Computed values

β-Ga2O3 (space group C2/m), Hf on Ga's site next to Li on Ga's site, in its lowest form at each charge / HSEsol (remark: not checked against measurements) / relaxation volume (charge +1, Fermi level at the valence band top): 10.0 Å³ / relaxation volume (charge +1, Fermi level at the conduction band bottom): 17.1 Å³
α-germanium, Sn–C complex (Sn_{Ge}–C_{Ge}), in its lowest form at each charge / HSE06 hybrid DFT / relaxation volume (charge 0): -17.5 Å³ / slope of the formation energy with tensile biaxial strain in the (001) plane (charge 0): 103 meV/% / slope of the formation energy with tensile strain under uniaxial stress along [110] (charge 0, minimum over orientations): 46 meV/% / slope of the formation energy with tensile strain under uniaxial stress along [110] (charge 0, maximum over orientations): 55 meV/%
cubic yttria, Hf–Ca complex (Hf_{Y}–Ca_{Y}), in its lowest form at each charge / DD-r2SCAN (remark: not checked against measurements) / relaxation volume (charge +1, Fermi level at the valence band top): -4.7 Å³ / relaxation volume (charge +1, Fermi level at the conduction band bottom): 0.0 Å³
cuprite copper(I) oxide, vacancy–Mg complex (V_{Cu}–Mg_{Cu}), in its lowest form at each charge / r2SCAN meta-GGA (remark: not checked against measurements) / relaxation volume (charge 0): -19.8 Å³ / slope of the formation energy with tensile biaxial strain in the (001) plane (charge 0, minimum over orientations): 9 meV/% / slope of the formation energy with tensile biaxial strain in the (001) plane (charge 0, maximum over orientations): 101 meV/% / slope of the formation energy with tensile strain under uniaxial stress along [110] (charge 0, minimum over orientations): -14 meV/% / slope of the formation energy with tensile strain under uniaxial stress along [110] (charge 0, maximum over orientations): 55 meV/%
cubic diamond (carbon), Ge–Be complex (Ge_{C}–Be_{C}), in its lowest form at each charge / DD-r2SCAN / relaxation volume (charge 0): 11.0 Å³ / slope of the formation energy with tensile biaxial strain in the (001) plane (charge 0): -574 meV/% / slope of the formation energy with tensile strain under uniaxial stress along [110] (charge 0, minimum over orientations): -409 meV/% / slope of the formation energy with tensile strain under uniaxial stress along [110] (charge 0, maximum over orientations): -159 meV/%
rocksalt magnesia, Ti–N complex (Ti_{Mg}–N_{O}), in its lowest form at each charge / r2SCAN meta-GGA (remark: not checked against measurements) / relaxation volume (charge 0): 4.1 Å³
α-quartz silicon dioxide (space group #154), Ga–As complex (Ga_{Si}–As_{Si}), in its lowest form at each charge / DD-r2SCAN (remark: not checked against measurements) / relaxation volume (charge 0): 5.2 Å³ / slope of the formation energy with tensile biaxial strain in the (001) plane (charge 0): -17 meV/% / slope of the formation energy with tensile strain under uniaxial stress along [100] (charge 0, minimum over orientations): -22 meV/% / slope of the formation energy with tensile strain under uniaxial stress along [100] (charge 0, maximum over orientations): 15 meV/%
sinoite (disilicon dinitride oxide), vacancy–B complex (V_{N}–B_{Si}), in its lowest form at each charge / HSE06 hybrid DFT (remark: the pair may not be bound; not checked against measurements) / relaxation volume (charge -2, Fermi level at the valence band top): 3.7 Å³ / relaxation volume (charge -2, Fermi level at the conduction band bottom): -14.9 Å³ / slope of the formation energy with tensile biaxial strain in the (001) plane (charge -2, Fermi level at the valence band top): -14 meV/% / slope of the formation energy with tensile strain under uniaxial stress along [100] (charge -2, Fermi level at the valence band top): -57 meV/%
MoN (molybdenum mononitride) (space group #62), interstitial Br atom, most stable site, Br takes a site of N and pushes that atom out, Br next to 6 Mo and 8 N, host N displaced off the lattice sites / r2SCAN meta-GGA (remark: rough, from a coarse k-mesh) / relaxation volume: 23.7 Å³
rutile stannic oxide, substitutional Re on the Sn site, in its lowest form at each charge / r2SCAN meta-GGA (remark: not checked against measurements) / relaxation volume (charge 0): -1.9 Å³
zincblende gallium antimonide (space group #216), substitutional Cu on the Ga site, in its lowest form at each charge / DD-r2SCAN (remark: not checked against measurements) / relaxation volume (charge -1, Fermi level at the valence band top): -8.8 Å³ / relaxation volume (charge -1, Fermi level at the conduction band bottom): -32.1 Å³ / slope of the formation energy with tensile biaxial strain in the (001) plane (charge -1, Fermi level at the valence band top): 35 meV/% / slope of the formation energy with tensile strain under uniaxial stress along [110] (charge -1, Fermi level at the valence band top, minimum over orientations): -5 meV/% / slope of the formation energy with tensile strain under uniaxial stress along [110] (charge -1, Fermi level at the valence band top, maximum over orientations): 39 meV/%
bixbyite indium(III) oxide, Sn–N complex (Sn_{In}–N_{O}), in its lowest form at each charge / r2SCAN meta-GGA (remark: not checked against measurements) / relaxation volume (charge 0): -0.2 Å³ / slope of the formation energy with tensile biaxial strain in the (001) plane (charge 0, minimum over orientations): 0 meV/% / slope of the formation energy with tensile biaxial strain in the (001) plane (charge 0, maximum over orientations): 3 meV/% / slope of the formation energy with tensile strain under uniaxial stress along [110] (charge 0, minimum over orientations): -6 meV/% / slope of the formation energy with tensile strain under uniaxial stress along [110] (charge 0, maximum over orientations): 6 meV/%
diamond cubic Si (space group Fd-3m), Ga on Si's site next to Se on Si's site, in its lowest form at each charge / DD-r2SCAN / relaxation volume (charge +1, Fermi level at the valence band top): 7.8 Å³ / relaxation volume (charge +1, Fermi level at the conduction band bottom): 5.1 Å³ / slope of the formation energy with tensile biaxial strain in the (001) plane (charge +1, Fermi level at the valence band top): -61 meV/% / slope of the formation energy with tensile strain under uniaxial stress along [110] (charge +1, Fermi level at the valence band top): -29 meV/%
monoclinic HfO2 (space group P21/c), La on Hf's site next to Ta on Hf's site, in its lowest form at each charge / DD-r2SCAN (remark: not checked against measurements) / relaxation volume (charge 0): 9.9 Å³ / slope of the formation energy with tensile biaxial strain in the (001) plane (charge 0): -199 meV/% / slope of the formation energy with tensile strain under uniaxial stress along [100] (charge 0): -65 meV/%
zinc-blende InP (space group F-43m), Mg on In's site next to P on In's site, in its lowest form at each charge / r2SCAN meta-GGA / relaxation volume (charge -1, Fermi level at the valence band top): -14.8 Å³ / relaxation volume (charge -1, Fermi level at the conduction band bottom): -28.5 Å³ / slope of the formation energy with tensile biaxial strain in the (001) plane (charge -1, Fermi level at the valence band top, minimum over orientations): 54 meV/% / slope of the formation energy with tensile biaxial strain in the (001) plane (charge -1, Fermi level at the valence band top, maximum over orientations): 59 meV/% / slope of the formation energy with tensile strain under uniaxial stress along [110] (charge -1, Fermi level at the valence band top, minimum over orientations): -3 meV/% / slope of the formation energy with tensile strain under uniaxial stress along [110] (charge -1, Fermi level at the valence band top, maximum over orientations): 62 meV/%
AlTi₂C (space group #194), interstitial He atom, most stable site, He next to 2 Ti and 3 Al / r2SCAN meta-GGA (remark: rough, from a coarse k-mesh) / relaxation volume: 3.1 Å³
wurtzite GaN (space group P63mc), Li on Ga's site next to S on N's site, in its lowest form at each charge / HSE06 hybrid DFT (remark: not checked against measurements) / relaxation volume (charge -1, Fermi level at the valence band top): 10.8 Å³ / relaxation volume (charge -1, Fermi level at the conduction band bottom): 4.7 Å³ / slope of the formation energy with tensile biaxial strain in the (001) plane (charge -1, Fermi level at the valence band top): -176 meV/% / slope of the formation energy with tensile strain under uniaxial stress along [100] (charge -1, Fermi level at the valence band top, minimum over orientations): -66 meV/% / slope of the formation energy with tensile strain under uniaxial stress along [100] (charge -1, Fermi level at the valence band top, maximum over orientations): -56 meV/%
alpha-calcium fluoride, interstitial N atom, in the lowest form on its migration path / r2SCAN meta-GGA (remark: a rival form or path lies close; not checked against measurements) / relaxation volume (charge -1, Fermi level at the valence band top): 13.3 Å³ / relaxation volume (charge -1, Fermi level at the conduction band bottom): 2.5 Å³
corundum (aluminum oxide), Zr–N complex (Zr_{Al}–N_{O}), in its lowest form at each charge / DD-r2SCAN (remark: not checked against measurements) / relaxation volume (charge -1, Fermi level at the valence band top): 15.1 Å³ / relaxation volume (charge -1, Fermi level at the conduction band bottom): 7.1 Å³
zincblende gallium(III) arsenide (space group #216), O–Mg complex (O_{As}–Mg_{Ga}), in its lowest form at each charge / r2SCAN meta-GGA / relaxation volume (charge -1, Fermi level at the valence band top): -12.7 Å³ / relaxation volume (charge -1, Fermi level at the conduction band bottom): -30.4 Å³ / slope of the formation energy with tensile biaxial strain in the (001) plane (charge -1, Fermi level at the valence band top, minimum over orientations): 42 meV/% / slope of the formation energy with tensile biaxial strain in the (001) plane (charge -1, Fermi level at the valence band top, maximum over orientations): 113 meV/% / slope of the formation energy with tensile strain under uniaxial stress along [110] (charge -1, Fermi level at the valence band top, minimum over orientations): -15 meV/% / slope of the formation energy with tensile strain under uniaxial stress along [110] (charge -1, Fermi level at the valence band top, maximum over orientations): 83 meV/%
baddeleyite (zirconium dioxide), Ta–Sr complex (Ta_{Zr}–Sr_{Zr}), in its lowest form at each charge / r2SCAN meta-GGA (remark: not checked against measurements) / relaxation volume (charge -1, Fermi level at the valence band top): 8.6 Å³ / relaxation volume (charge -1, Fermi level at the conduction band bottom): 8.5 Å³ / slope of the formation energy with tensile biaxial strain in the (001) plane (charge -1, Fermi level at the valence band top): -188 meV/% / slope of the formation energy with tensile strain under uniaxial stress along [100] (charge -1, Fermi level at the valence band top): -87 meV/%
zircon-type hafnium orthosilicate, Ti–La complex (Ti_{Hf}–La_{Hf}), in its lowest form at each charge / HSE06 hybrid DFT (remark: not checked against measurements) / relaxation volume (charge -1, Fermi level at the valence band top): 11.4 Å³ / relaxation volume (charge -1, Fermi level at the conduction band bottom): 7.5 Å³ / slope of the formation energy with tensile biaxial strain in the (001) plane (charge -1, Fermi level at the valence band top): -197 meV/% / slope of the formation energy with tensile strain under uniaxial stress along [100] (charge -1, Fermi level at the valence band top, minimum over orientations): -94 meV/% / slope of the formation energy with tensile strain under uniaxial stress along [100] (charge -1, Fermi level at the valence band top, maximum over orientations): -93 meV/%
VC (vanadium monocarbide) (space group #225), V_C–F complex, F next to 6 V and 12 C / r2SCAN meta-GGA (remark: run without spin, though r2SCAN would give the crystal moments; rough, from a coarse k-mesh) / relaxation volume: 4.5 Å³
WN (tungsten mononitride) (space group #221), Heᵢ diffusion, at the highest saddle for diffusion in three dimensions, He next to 6 N, host N displaced off the lattice sites / r2SCAN meta-GGA (remark: rough, from a coarse k-mesh) / relaxation volume: 11.6 Å³